bare Pd(111), Br atom (bonded to 3 Pd of the surface) of reacted HBr (split into Br (on Pd) and H (on Pd)), coverage 0.95 per nm² / r2SCAN ΔSCF on r2SCAN+rVV10 geometries (remark: other products may be lower) / Br 3d5/2 binding energy (referenced to the Fermi level, calibrated to one measured line): 68.56 eV